Calculated properties

compound & symmetry & case & functional & remark & net magnetic moment μ [μB per atom] & measured \\
\hline
W$_2$V$_2$SSe$_7$ & P3m1, No. 156 & keeping the W$_2$Mo$_2$SSe$_7$ lattice & LDA & - & 0.1 & - \\
double perovskite ErBa$_{2}$SbO$_{6}$ & - & - & LDA+U & - & 0.3 & - \\
orthorhombic lanthanum cobaltite & No. 74 & on the lattice of LaAlO3 & HSE06 & - & 0.0 & LaCoO3 (phase not stated): saturation moment per atom = 0.12 μB (10 K, tensile-strained epitaxial film on LSAT(110), magnetization curve) \\
tetragonal CoDySi & No. 129 & - & PBEsol & - & 1.6 & - \\
Sr2MnO4 & I4/mmm & +2.4% biaxial strain in the (100) plane, other dimensions held & HSE06 & not the ground state & 0.4 & - \\
L12 trinickel aluminide & - & - & LDA & - & 0.1 & saturation moment per atom = 0.0563 μB (magnetization measurement) \\
orthorhombic GaFe$_{5}$ & No. 65 & +1.6% biaxial strain in the (001) plane & HSE06 & - & 2.4 & - \\
orthorhombic Co$_{5}$Ti & No. 65 & - & LDA (VWN) & - & 0.9 & - \\
hexagonal TiGe & No. 187 & on the lattice of SnGe & PBEsol & - & 0.2 & - \\
tetragonal MnVAs & No. 129 & - & LDA & - & 0.0 & - \\
rhombohedral manganese selenide & No. 166 & - & r²SCAN & - & 0.0 & - \\
cubic Al$_{2}$RuTi & No. 225 & - & LDA & - & 0.0 & - \\
Ni2Au & I4/mmm & - & PBEsol & - & 0.4 & - \\
orthorhombic copper germanate & No. 51 & +1% biaxial strain in the (001) plane, other dimensions held & vdW-DF2 & not the ground state & 0.0 & - \\
monoclinic ordered EuHf$_{0.5}$Zr$_{0.5}$P$_{2}$ & No. 10 & - & PBEsol+U & not the ground state & 1.7 & - \\
orthorhombic Li$_{5}$Mn & No. 65 & - & r²SCAN & not the ground state & 0.7 & - \\